We ran RPBE on rescaled PBEsol geometries on an isolated [0001] wire in vacuum, 1.34 nm in diameter, of cobalt (P6_3/mmc, hexagonal) (54 atoms per unit cell, T = 300 K, transport along the wire axis) (remark: not checked against measurements; a lower magnetic state may have been missed; the k-mesh may miscount a channel) and found that its ballistic conductance (Fermi level shifted by -0.2 eV) is 14.8 G₀, its ballistic conductance (Fermi level shifted by -0.1 eV) is 15.9 G₀, its ballistic conductance (Fermi level shifted by +0.1 eV) is 18.3 G₀ and its ballistic conductance (Fermi level shifted by +0.2 eV) is 18.9 G₀. When an isolated [2-1-10] wire in vacuum, 0.47 nm in diameter, of ditantalum nitride (P-3m1, trigonal) (periodic Ta2N2 cell of 4 atoms, current parallel to the wire, at 300 K) is calculated with DFT (r2SCAN) (remark: not checked against measurements; magnetic here, unlike the bulk, perhaps spuriously), the ballistic conductance (Fermi level shifted by -0.2 eV) is 2.71 G₀, the ballistic conductance (Fermi level shifted by -0.1 eV) is 0.823 G₀, the ballistic conductance (Fermi level shifted by +0.1 eV) is 0.492 G₀ and the ballistic conductance (Fermi level shifted by +0.2 eV) is 0.976 G₀. When a free-standing 0.6 nm diameter [2-1-10] nanowire of Al3Ir (P63/mmc) (8 atoms per repeat, as Al6Ir2, 300 K, current along the wire) is calculated with RPBE on rescaled r2SCAN geometries (remark: not checked against measurements), the ballistic conductance (Fermi level shifted by -0.2 eV) is 2.82 G₀, the ballistic conductance (Fermi level shifted by -0.1 eV) is 3.08 G₀, the ballistic conductance (Fermi level shifted by +0.1 eV) is 3.00 G₀ and the ballistic conductance (Fermi level shifted by +0.2 eV) is 3.01 G₀. When a free-standing 0.44 nm diameter [0001] nanowire of Pd2Al3 (P-3m1) (5 atoms per repeat, as Al3Pd2, 300 K, current along the wire) is calculated with DFT (r2SCAN) (remark: not checked against measurements; very sensitive to the Fermi level), the ballistic conductance (Fermi level shifted by -0.2 eV) is 1.61 G₀, the ballistic conductance (Fermi level shifted by -0.1 eV) is 1.04 G₀, the ballistic conductance (Fermi level shifted by +0.1 eV) is 1.86 G₀ and the ballistic conductance (Fermi level shifted by +0.2 eV) is 1.84 G₀. We ran DFT (r2SCAN) on a free-standing 0.93 nm diameter [110] nanowire of TiAl (P4/mmm) (indices of the four-atom cell, 12 atoms per repeat, as Al6Ti6, 300 K, current along the wire) (remark: not checked against measurements; a lower magnetic state may have been missed; magnetic here, unlike the bulk, perhaps spuriously) and found that its ballistic conductance is 3.00 G₀, its ballistic conductance per cross-sectional area is 0.339 ×10¹⁵ S/m², its ratio to the bulk's ballistic conductance per area is 0.403, its ratio to the bulk's conductivity (at the same constant relaxation time) is 0.268 and its share of the ballistic conductance in the better-conducting spin channel is 50 %. When an isolated [001] wire in vacuum, 0.82 nm in diameter, of hafnium disilicide (Cmcm, orthorhombic) (periodic Hf4Si8 cell of 12 atoms, current parallel to the wire, at 300 K) is calculated with PBEsol on rescaled r2SCAN geometries (remark: not checked against measurements; functionals differ widely on its moments), the ballistic conductance is 3.66 G₀, the ballistic conductance per cross-sectional area is 0.538 ×10¹⁵ S/m², the ratio to the bulk's ballistic conductance per area is 1.28 and the ratio to the bulk's conductivity (at the same constant relaxation time) is 0.564. When a free-standing 0.43 nm diameter [111] nanowire of HfN (Fm-3m) (10 atoms per repeat, as Hf5N5, 300 K, current along the wire) is calculated with PBEsol on rescaled r2SCAN geometries (remark: not checked against measurements), the ballistic conductance (Fermi level shifted by -0.2 eV) is 0.413 G₀, the ballistic conductance (Fermi level shifted by -0.1 eV) is 0.174 G₀, the ballistic conductance (Fermi level shifted by +0.1 eV) is 0.107 G₀ and the ballistic conductance (Fermi level shifted by +0.2 eV) is 0.381 G₀. We ran DFT (r2SCAN) on an isolated [001] wire in vacuum, 0.44 nm in diameter, of Al3Hf (I4/mmm, tetragonal) (D0₂₂ structure, 8 atoms per repeat, Al6Hf2, 300 K, current along the wire axis) (remark: not checked against measurements; partly reconstructed from the ideal cut; magnetic here, unlike the bulk, perhaps spuriously) and found that its ballistic conductance is 1.03 G₀, its ballistic conductance per cross-sectional area is 0.520 ×10¹⁵ S/m², its ratio to the bulk's ballistic conductance per area is 1.10, its ratio to the bulk's conductivity (at the same constant relaxation time) is 0.898 and its share of the ballistic conductance in the majority spin channel is 49 %. We ran DFT (r2SCAN) on a free-standing 0.42 nm diameter [111] nanowire of TaN (Fm-3m) (10 atoms per repeat, as Ta5N5, 300 K, current along the wire) (remark: not checked against measurements) and found that its ballistic conductance (Fermi level shifted by -0.2 eV) is 0.0115 G₀, its ballistic conductance (Fermi level shifted by -0.1 eV) is 0.0002 G₀, its ballistic conductance (Fermi level shifted by +0.1 eV) is 0.0002 G₀ and its ballistic conductance (Fermi level shifted by +0.2 eV) is 0.0075 G₀.